| Formula | Space group | Method | Computed min. direct gap [eV] |
|---|---|---|---|
| monoclinic TiHf3S6Se2 | Cm | r2SCAN+D3(BJ) | 0.661 |